Calculations on Ta on the Al site at the Σ5 (210)[001] symmetric tilt grain boundary of L1_2 Al₃Sc (solute concentration per unit boundary area: 0.89 nm⁻²) with RPBE (remark: not checked against measurements) yield a segregation energy from the same sort of site in bulk Al3Sc (negative if bound) (most stable site) of -0.65 eV.